Calculated properties

## ordered Ge₀.₅Si₀.₅O₂ (P3₁21, trigonal)
DFT-r2SCAN results
formation energy: -2.38 eV per atom

## Sn4 Y5 (Pnma, orthorhombic)
DFT-PBEsol results
formation energy: -0.84 eV per atom

## Be2 Ge1 P4 Si1 (I4̄, tetragonal)
DFT-r2SCAN results
bulk elastic modulus: 95 GPa

## Ca15Ge8SiO32 (P1)
r2SCANh results
magnetic moment: 0.00 μ_B/atom

## Au20 Co18 Ge3 (P3, trigonal), (0001) facet
DFT-r2SCAN results
r²SCAN ΔE_ads(C): 4.16 eV
E_ads of CH₃ (r2SCAN): 0.97 eV
r2SCAN adsorption energy of C relative to that of CH₃: 3.19 eV

## Ag1 Li1 Te4 Y2 (P3m1, trigonal)
r2SCAN+rVV10 results
ρ_calc: 5.57 g/cc
energy relative to competing phases: 26 meV/atom
energy of cohesion: 4.22 eV per atom

## CaIrGe3 (I4mm)
DFT-r2SCAN results
shear modulus μ: 38 GPa
elastic modulus (E): 101 GPa

## TiNi2Si2 (I4/mmm)
DFT-r2SCAN results
shear modulus μ: 71 GPa
elastic modulus (E): 188 GPa

## N6 Ti3 V2 (P2₁/m, monoclinic), (001) facet
DFT-r2SCAN results
electron work function: 6.11 eV

## Rh2IrS4 (C2/m)
r2SCAN+rVV10 results
magnetic moment: 0.00 μ_B/atom

## As2 Ga1 K1 Sr4 Te3 (P4₂/m, tetragonal)
r2SCAN+rVV10 results
bulk elastic modulus: 32 GPa

## ordered InSb₀.₅As₀.₅ (I4̄2d, tetragonal), (001) facet
r2SCAN+rVV10 results
surface energy γ: 0.75 J/m2

## Bi3O4F (I23)
DFT-PBEsol results
bulk elastic modulus: 41 GPa

## Au12 Cu56 Si9 (R3̄, rhombohedral)
DFT-r2SCAN results
average volume per atom: 12.6 Å³/atom

## Hf1 La1 O7 Sr1 Ta1 (Imma, orthorhombic)
DFT-r2SCAN results
shear modulus μ: 97 GPa
elastic modulus (E): 244 GPa

## Nd2SmTaN4 (C2/c)
DFT-PBEsol results
formation energy: -1.46 eV per atom

## Pd2 Sc1 Te4 (P3̄m1, trigonal)
r2SCAN+rVV10 results
average volume per atom: 23.7 Å³/atom

## Se1 Te1 W1 (Pnnm, orthorhombic)
DFT-HSE06 results
calculated Eg^dir: 1.40 eV
bandgap calculated with spin–orbit coupling (SOC): 1.13 eV

## Bi1 O3 Sc1 (R3c, rhombohedral)
DD-RSH-CAM with spin-orbit coupling results
calculated DD-RSH-CAM direct–fundamental gap difference Eg,dir − Eg: 0.04 eV

## GaZrF7 (P21/c)
DFT-r2SCAN results
magnetic moment: 0.00 μ_B/atom

## Bi1 Cu1 P2 Se6 (P3̄1c, trigonal)
HSE06+D3 results
magnetic moment: 0.00 μ_B/atom

## Ba1 Cu1 Dy1 Se3 (Cmcm, orthorhombic)
r2SCAN+rVV10 results
shear modulus μ: 30 GPa
elastic modulus (E): 75 GPa

## Ag1 Ca1 Hg2 O6 Sr1 Y1 (P2₁/m, monoclinic)
r2SCAN+rVV10 results
formation energy: -2.08 eV per atom

## CsRbGdLuO4 (Pmma)
r2SCAN+rVV10 results
bulk elastic modulus: 91 GPa